DFT (PBE) gives Nb2Cd (Fmmm, No. 69) a density of 8.69 g/cm³, an energy above competing phases of 85 meV/atom, a cohesive energy of 4.82 eV/atom and a states at Fermi level of 0.82 per eV per atom.

DFT (PBEsol) predicts that NaIr2O6 (P-31m, No. 162) has a magnetic moment of 0.00 μB/atom.

r2SCAN meta-GGA gives TiTaS2 (P-6m2) a calculated band gap of 0.00 eV.

a learned potential, quasi-harmonic to first order, on a structure that the potential relaxed and DFT didn't predicts that K2Mo3As3 (P-6m2, No. 187) has a mean linear thermal expansion at 300 K by a learned potential of 16.9 10⁻⁶/K, a mean Grüneisen parameter at 300 K by a learned potential of 1.15, a thermal pressure coefficient at 300 K by a learned potential of 1.85 MPa/K, a thermal expansion along a at 300 K by a learned potential of 19.2 10⁻⁶/K, a thermal expansion along b at 300 K by a learned potential of 19.2 10⁻⁶/K and a thermal expansion along c at 300 K by a learned potential of 12.4 10⁻⁶/K.